compound & space group & case & theory & remark & theoretical E$_{gap}$ [eV] & expt. \\
\hline
BiRh$_{6}$Mg$_{5}$ & - & (010)-cut slab, parent-cubic {110} orientation, thickness of about 13 Å, with replacement of the outermost magnesium by zinc & DFT-PBEsol & - & 0.0 & - \\
Co2Pd3Ni4 & C2/m & (110) surface, 10.2 Å film & DFT-HSE06 & - & 0.0 & - \\
tetragonal NiRhMg$_{4}$ & I422 & - & DFT-PBEsol & - & 0.0 & - \\
TaRu3Al2 & P4/mmm & (110) surface, 6.5 Å film & HISS+SOC & - & 0.0 & - \\
alpha-LiN$_{3}$ & - & - & TASK & - & 5.1 & - \\
FePt2Ni8 & C2/m & (100) surface, 6.2 Å film & DFT-HSE06 & - & 0.0 & - \\
SnZnCa & - & (001)-cut slab, thickness ≈ 8 Å, indices referred to the ordered cell, La substituted for the outermost Ca & HISS+SOC & - & 0.0 & - \\
Sr2In3Bi2 & C2/m & (100) surface, 5.6 Å film & MS1 & - & 0.0 & - \\
tetragonal InSb$_{2}$O$_{4}$Br & P4/mmm & - & HSE12 & - & 2.0 & - \\
(001)-oriented monoclinic Bi$_{2}$Pd$_{4}$Ca$_{3}$ surface & C2/m & 8.9 Å slab & HSEsol+SOC & - & 0.0 & - \\
monoclinic Ta$_{2}$FeO$_{6}$ & C2/m & - & DFT-HSE06 & - & 3.5 & - \\
(11$\bar{2}$0)-oriented hexagonal SnAlMn$_{4}$C$_{2}$ surface & P$\bar{6}$m2 & 4.4 Å slab & DFT-HSE06 & not the ground state & 0.0 & - \\
AlGa$_{2}$MgCa & - & (100)-cut slab, thickness of about 11 Å, with substitution of the outermost Al by In & HISS & - & 0.0 & - \\
orthorhombic SnHgCu$_{2}$Se$_{2}$S$_{2}$ & Fmm2 & - & HSE12 & - & 0.9 & - \\
CuSn2 & Fm-3m & (111) surface, 14.8 Å film & DFT-r2SCAN & - & 0.0 & - \\
MoTa$_{4}$ & - & (001)-cut slab, parent-cubic {100} orientation, with a thickness of about 8 Å & DFT-PBEsol & - & 0.0 & - \\
monoclinic ZnAgCuSiSe$_{2}$Te$_{2}$ & C2 & - & HSEsol & - & 0.9 & - \\
cubic RhAsS & P2$_{1}$3 & - & sX-LDA & - & 1.7 & RhAsS (phase not stated): band gap = 1.2 eV \\
(11$\bar{2}$0)-oriented rh-In$_{2}$O$_{3}$ surface & - & 11.0 Å slab & DFT-HSE06 & - & 2.0 & bulk In2O3 (corundum (α), R-3c): optical gap = 3.7 eV \\
Pt$_{5}$Ti & - & (100)-cut slab, thickness of about 10 Å, with substitution of the outermost Pt by Cu & HISS & - & 0.0 & - \\
Ti5NbCo4 & P4/mmm & (110) surface, 4.2 Å film & PBEsol+DMFT & - & 0.0 & - \\
Al3GaS6 & Cm & - & DFT-HSE06 & - & 3.9 & - \\
(101)-oriented tetragonal ZnTi surface & P4/mmm & 13.5 Å slab & r2SCAN+rVV10 & - & 0.0 & - \\
D023 Ag$_{3}$Mg & - & - & DFT-PBEsol & - & 0.0 & - \\